* Tc3N (space group P-3m1): r²SCAN incompressibility 348 GPa